{"compound": "IrGa2Al", "space_group": "No. 63", "method": "r²SCAN", "interband ε2 (3 eV)": 17, "interband ε2 (5 eV)": 12}
{"compound": "Ca2MnNbO6", "space_group": "No. 11", "method": "r2SCAN+U", "energy above hull [meV/atom]": 14, "density [g/cm³]": 4.57}